According to LAK, PbSn3Ge4 (space group Amm2) has a formation energy of 0.08 eV per atom.
At the GGA-PBE level, NaGe2N3 (space group Cmc21) shows a static dielectric constant of 10.0.